First-principles data

| Compound | Space group | System | Theory | Remark | Result |
|---|---|---|---|---|---|
| BaCaAu4Si4 | Cmmm | - | HSE06 hybrid DFT | - | energy of formation -0.43 eV/atom |
| YZrAl6 | #187 | - | PBEsol+SOC | - | density of states within about 0.2 eV of the Fermi level 0.214 states/eV per atom |
| Ti2Ru3Bi2 | #160 | cell parameters taken from Ti2Ru3Sb2 | r²SCAN+SOC | - | calculated band gap 0.46 eV |
| V2Co3 | #139 | under an applied pressure of 8 GPa | r2SCAN meta-GGA | - | net moment 0.43 μB/atom |
| SnGe4Se4Te | R3m | - | HSE06 hybrid DFT | - | calculated smallest direct gap 0.693 eV |
| CsPbBr3 | #167 | ε_biax = +3% in the (0001) plane | GGA-PBEsol | - | energy relative to the unstrained cell 6.486 meV/atom; mean in-plane stress, positive in tension 0.892 GPa |
| ZnAlSbS | R3m | - | PBEsol on HSE06 bands with spin–orbit coupling | doubtful | electron mobility at 300 K (mean over directions) 371.0 cm²/(V s); electron mobility at 300 K (in the basal plane) 312.4 cm²/(V s); electron mobility at 300 K (along c) 488.2 cm²/(V s); hole mobility at 300 K (mean over directions) 181.0 cm²/(V s); hole mobility at 300 K (in the basal plane) 243.8 cm²/(V s); hole mobility at 300 K (along c) 55.35 cm²/(V s) |
| Ga3AlBAs5 | #44 | - | GGA-PBEsol | - | volume 20.8 Å³/atom |